Calculated properties

According to HSE06, a Ga dangling bond (backed by three N) with Ge in place of the Ga near the interface of SiO2 on the polar faces of Al0.25Ga0.75N (0.6 Å into the Al0.25Ga0.75N from interface 1, the metal face, (0001), of Al0.25Ga0.75N against SiO2) (remark: one site in one model; one charge is only metastable; the defect moves or rebonds away from this site; the carrier is trapped on other atoms nearby; this method missed its lab check) has a thermodynamic charge-state transition energy (-1/-2) from the valence band top of Al0.25Ga0.75N of 4.32 eV.
According to LAK on r2SCAN geometries, a Ga atom (bonded to 4 O at 1.80 to 1.90 Å) in a-InGaZnO (In:Ga:Zn = 2:1:1) (defect-free, quenched sample 8) (remark: such values missed their lab check; a learned potential made the glass) has a ⁷¹Ga C_Q of 22.6 MHz.
At the LAK on r2SCAN geometries level, a Ga atom (bonded to 4 O; 3.95 Å from the defect) at an O vacancy (charge 0; the missing O was bonded to 1 In and 2 Ga; nearest metals Ga at 1.3 Å, Ga at 1.4 Å, In at 2.6 Å, Ga at 3.3 Å and In at 3.7 Å) in amorphous InGaO_x (In/Ga = 1/5) (remark: such values missed their lab check; a learned potential made the glass) shows a ⁷¹Ga C_Q of 24.8 MHz.
At the r2SCAN level, a pair made of S incorporated on the As sublattice and Mg incorporated on the Ga sublattice (SAs–MgGa) in cubic AsGa (charge 0, C3v symmetry, local vibrational mode: the highest of 2, shared by the defect's Mg and S) shows a fraction of the mode's kinetic energy localized on the defect's Mg atom of 0.56, a fraction of the mode's kinetic energy localized on the defect's S atom of 0.35 and an angle between ⟨111⟩ and the displacement of the defect Mg atom of 0 °.
According to r2SCAN+rVV10, P42/nmc tetragonal Hf0.5Zr0.5O2 containing 3.12% calcium and 6.25% tantalum on the metal sites (stress-free, one quasi-random Zr15Hf14Ta2CaO64 cell) (remark: not checked against measurements; the tetragonal cell is distorted, and is tetragonal only on average) has a shortest lattice parameter of the pseudocubic cell of 5.088 Å, an intermediate pseudocubic lattice constant of 5.094 Å and a longest pseudocubic lattice constant of 5.160 Å.
According to r2SCAN on HSE06 geometries, Bi on Si's site next to Zn on Si's site in diamond cubic Si (space group Fd-3m) (charge 0, spin 1/2, about Cs symmetry, nucleus: Si with 3 Si at 2.33 to 2.34 Å and 1 Zn at 2.44 Å, with the most spin) (remark: probably depends on the cell's size; the isotropic part lacks core polarization) has a ²⁹Si Fermi contact term of -64.7 MHz and an anisotropic ²⁹Si hyperfine constant b (A∥ = a + 2b) of -25.6 MHz.
According to optB88-vdW on rev-vdW-DF2 geometries, an ordered monolayer of the alkyne C6H10 (R-C≡CH → RCC* + ½ H2, R = butyl) on bare Al(111) (3.63 molecules per nm², 1 per cell) (remark: not checked against measurements; a thicker slab binds a little more weakly) has a reaction energy per molecule relative to the uncoated surface and gas-phase molecules (negative = favorable) of -0.98 eV.
At the PBE0-D3(BJ)//ωB97X-D3(BJ) level, the gas-phase dissociative ionization e⁻ + Hf(SiH3)(NMe2)3 → Hf(SiH3)(NMe2)2⁺ + NMe2 + 2 e⁻ (remark: not checked against measurements) shows a thermochemical threshold E_th(0 K) of 9.93 eV.
At the PBEsol ΔSCF on r2SCAN+rVV10 geometries level, an O atom (in C4H10AlO; bonded to C and Al, and to Ga of the surface; accepting an H bond from O) of the adsorbed product of the step O-H* + AlMe2(OiPr) → O-AlMe(OiPr)* + CH4 on β-phase Ga2O3 (010) facet with a hydroxyl layer of 5.8 terminally bound and 5.8 bridge-bonded OH per nm² (coverage 0.73 per nm²) (remark: its lab check passed, but had no case like this; the product may have lower forms) shows a BE(O 1s) relative to E_vac of the surface prior to adsorption (single-line experimental calibration) of 536.62 eV and an E_B(O 1s) − E_B(substrate O 1s) of 0.85 eV.
At the LC-ωPBE-D3(BJ)/SMD//B3LYP-D4 level, the aqueous oxidation of the Si-H bond of SiH(SiH3)2-H (a cluster model of silicon) by HO2⁻ (2 further explicit waters, etchant at 1 mol/L, multistep oxidation) (remark: this method missed its lab check) shows an overall free-energy barrier ΔG‡ (25 °C, largest climb from the reactants or any earlier minimum) of 112.2 kJ/mol and a log10(k_Eyring/s⁻¹) per bond at 25 °C with 1 mol/L etchant of -6.9.
According to r2SCAN, a Zn atom (bonded to 5 O; 3.68 Å from the defect) at an O vacancy holding one H (charge +1; as H on metal; the missing O was bonded to 2 Ga and 1 Zn; nearest metals Ga at 1.8 Å, Zn at 2.2 Å, Ga at 2.9 Å, Zn at 3.1 Å and Zn at 3.2 Å) in amorphous In-Ga-Zn oxide (In:Ga:Zn = 1:1:2) (remark: such values missed their lab check; a learned potential made the glass; includes a lasting rearrangement of the glass) has a C_Q(⁶⁷Zn) of 25.9 MHz and an asymmetry parameter of the nuclear quadrupole interaction of 0.68.
According to HSE06 (partly with r2SCAN force constants) + T-matrix and Boltzmann transport, Pd incorporated on the Si sublattice (PdSi) in 4H-CSi (4H polytype, hexagonal (h) Si site, charge +2, no free-carrier scattering, 1e20 defects/cm³, averaged over directions) (remark: the same calculation in r2SCAN missed its lab check on dopants that give free carriers; the defect's scattering is probably a little low; from a small supercell, whose images affect the defect strongly) has a phonon thermal conductivity k_ph at room temperature for a Casimir length of 20 nm of 25.2 W/m·K, a phonon thermal conductivity k_ph at room temperature for a Casimir length of 100 nm of 53.1 W/m·K and a phonon thermal conductivity k_ph at room temperature for a Casimir length of 1000 nm of 86.6 W/m·K.
At the LAK on r2SCAN geometries level, MgZnO2 (Pmc2₁) with Nb replacing 3.12% of the Zn atoms, a dopant density of 6.6×10²⁰ cm⁻³ (ordered alloy, periodic array of neutral dopants, at the undoped r2SCAN lattice, no spin-orbit coupling) (remark: not checked against measurements) shows a Fermi level position above the CBM (pristine host, same electron density, compensating jellium) of 0.741 eV.
At the r2SCAN level, La_i in amorphous HfO2 (charge +3, mean over cells' lowest sites) (remark: this method missed its lab check; a learned potential made the glass) shows a nearest-neighbor distance of La of 2.30 Å.
According to r2SCAN+rVV10, the reaction AlCl2* → AlCl* + Cl* (decomposition of an adsorbed fragment; the group's Cl moves to a surface Ge atom that is bonded to its site, and its Al atom bonds to a surface Ge atom that is two bonds from its site) at neighbouring atoms of two dimers in one row (Ge-AlCl2 and Ge-Cl) on otherwise adsorbate-free Ge(001)-(2×1) (2.56 nm² cell) (remark: the surface rearranged as it relaxed) has a R(Cl-Ge) in the transition-state geometry, new bond of 2.25 Å, a R(Al-Ge) in the transition-state geometry, new bond of 2.55 Å, a TS bond length of the Al–Cl bond that is cleaved of 3.31 Å and a minimum possible magnitude of the imaginary frequency at the saddle point of 60 cm⁻¹.
At the harmonic transition-state theory on r2SCAN+rVV10//rev-vdW-DF2 level, Si3H8* → SiH3SiH2* + SiH3* on C54-TiSi2(111) (Si-terminated) with 5.9 I/nm² preadsorbed (1.36 nm² cell) (remark: the same calculation in rev-vdW-DF2 missed its lab check on clean surfaces' barriers; the layer rearranges into a higher form than its reference, and a lower one may exist; the surface itself rearranges; the layer has a lower arrangement that the search missed) shows a log10(k_rev/s⁻¹) at 300 °C, per site at unit coverages of 0.0.